Q: What does DFT (PBEsol) give for a single Cu adatom on a pseudomorphic Zn bilayer on Cu(111) (remark: the same calculation in r2SCAN+rVV10 missed its lab check on metal adatoms; the adatom is metastable, as it's lower once it enters or rearranges the surface; the added element's arrangement is assumed)?
A: The ΔE_ads from the free atom (negative = exothermic) is -2.438 eV.

Q: What does RPBE give for Zr-alloyed Ru(0001), with a top-layer Zr fraction of 0.25 (remark: the added element's arrangement is assumed)?
A: The vacuum work function is 4.13 eV.

Q: What does r2SCAN+rVV10 give for an O atom (bonded to C and Hf; one of 4 alike) of intact adsorbed Hf(OiPr)4 on α-cristobalite SiO2(101) slab with single (Q3) silanols at a coverage of 4.9 nm⁻² (areal coverage of 0.61 per square nanometer) (remark: at best metastable, as a reacted form is lower)?
A: The d(O–C) is 1.41 Å, the d(O–Hf) is 1.91 Å and the vertical distance above the highest heavy atom of the adsorbate-free surface is 2.7 Å.

Q: What does r2SCAN + spin-orbit coupling give for Y3Cu4Ge4 [Immm] (r2SCAN-optimized geometry with lattice parameters a < b < c)?
A: The specific Sharvin conductance, (111) plane is 0.285 ×10¹⁵ S/m².

Q: What does transition-state theory on r2SCAN+rVV10 give for the reaction [CHO2]* + MoCl5 → Cl* + [CHO2]MoCl4* at a full inhibitor layer of HCOOH (bound by HCOOH + OH* → CHO2* + H2O; 4.5 per nm²) on a-Al2O3 with an OH site density of 7.2 sites/nm² (1.11 nm² surface unit cell, gas-phase pressure of 10 Pa) (remark: not checked against measurements; an unconfirmed saddle; one patch of a glass that a learned potential made; the slab has a lower form; with estimated vibrations)?
A: The log₁₀ of the Arrhenius prefactor for the surface reaction starting from the adsorbed state, in s⁻¹, at 400 °C is 13.4 and the common logarithm of the forward reaction rate coefficient (per second, from the adsorbed state) at 400 °C is 3.3.

Q: What does HISS give for Os incorporated on the Zr sublattice in m-zirconium(IV) oxide (total magnetic moment 0 μB for q = -2 and 1 μB for q = -3, metastable configuration at q = -2) (remark: a lower electronic state was found; one charge is never the lowest (negative U); one vibration describes it poorly; from an extrapolated curve; such barriers missed their lab check, and real ones can be far lower)?
A: The Marcus electron-capture barrier, q = -2 is 0.44 eV.

Q: What does r2SCAN with semicore states give for the 24 In atoms in InGaZnO4 (amorphous, low density, 5.53 g/cm³) (defect-free quenched configuration #2) (remark: such values missed their lab check, which had only other elements; a learned potential made the glass)?
A: The all-site mean magnitude of C_Q (e²qQ/h) for ¹¹⁵In is 218 MHz, the mean absolute ¹¹⁵In quadrupolar coupling constant C_Q over the 12 sites coordinated by 5 O atoms is 258 MHz and the mean absolute ¹¹⁵In quadrupolar coupling constant C_Q over the 12 sites coordinated by 6 O atoms is 179 MHz.

Q: What does r2SCAN with half a core hole give for a random O atom in amorphous 1:2:1 indium-gallium-zinc oxide (defect-free) (remark: such values missed their lab check; a learned potential made the glass)?
A: The ⟨E_onset⟩ of the O K edge (mean of 4 sites coordinated to 2 In + 1 Ga + 1 Zn, σ_abs = 0.25 Mb, broadening 1 eV, aligned to exp. ZnO peak) is 532.17 eV, the O K-edge XANES onset at 0.25 Mb (mean of the 5 sites with 1 In and 2 Ga nearest neighbours, broadened by 1 eV, energy scale aligned to the measured ZnO peak) is 532.56 eV, the ⟨E_onset⟩ of the O K edge (mean of 3 sites coordinated to 1 In + 2 Ga + 1 Zn, σ_abs = 0.25 Mb, broadening 1 eV, aligned to exp. ZnO peak) is 532.82 eV, the ⟨E_onset⟩ of the O K edge (mean of 3 sites coordinated to 1 In + 1 Ga + 1 Zn, σ_abs = 0.25 Mb, broadening 1 eV, aligned to exp. ZnO peak) is 531.87 eV, the E_centroid (O K-edge XAS, 528–548 eV, 1 eV broadening, calibrated to expt. ZnO peak, avg. of 32 sites) is 538.93 eV and the lowest O K-edge XAS centroid among 32 sites (528–548 eV window, 1 eV broadening, aligned to the experimental peak of ZnO) is 538.33 eV.

Q: What does harmonic transition-state theory on RPBE//rev-vdW-DF2 give for the reaction Si3H8* → SiH3SiH2SiH2* + H* on Sc/Si-terminated ScSi(010) (axes c < a < b) (remark: it probably has a faster way to split)?
A: The base-10 logarithm of the forward reaction rate constant in s⁻¹ at 200 °C is 12.8, the base-10 logarithm of the forward reaction rate constant in s⁻¹ at 300 °C is 12.9, the base-10 logarithm of the forward reaction rate constant in s⁻¹ at 400 °C is 13.0 and the log10 of the reaction probability per incident gas molecule at 300 °C is 0.0.

Q: What does ωB97M-V//r2SCAN+rVV10 give for the reaction MoOF4 → MoOF3* + F* on a-HfO2 with an OH site density of 6.7 sites/nm² (1.19 nm² supercell) (remark: not checked against measurements; one patch of a glass that a learned potential made; other bonds change too)?
A: The reaction energy with the products still adsorbed, referenced to the separated reactants is -2.33 eV.

Task: estimate the detailed balance with unit sticking on rev-vdW-DF2 result for CH3CHCHC(CH3)O on the mixed aluminum/iridium-terminated IrAl (110) surface (remark: this method missed its lab check on binding energies).
Answer: desorption rate constant at 200 °C, log10(k/s⁻¹) -0.3, desorption rate constant at 300 °C, log10(k/s⁻¹) 3.2 and desorption rate constant at 400 °C, log10(k/s⁻¹) 5.6

Task: estimate the transition-state theory on rev-vdW-DF2//r2SCAN+rVV10 result for the reaction Si-H* + BCl3 → Si-Cl* + BHCl2 on Si(110) covered by a monolayer of hydrogen (one atom bound to each uppermost Si) (1.25 nm² surface unit cell, gas-phase pressure of 10 Pa) (remark: this method missed its lab check on sticking probabilities).
Answer: Ea(from adsorbed state, 250 °C) in the Arrhenius rate law 0.92 eV, common logarithm of the forward reaction rate coefficient (per second, from the adsorbed state) at 250 °C 2.6, log10(k_−1/s⁻¹) for the reverse step at 250 °C 1.1 and log10 of the probability of reaction per gas-surface collision at 250 °C -11.1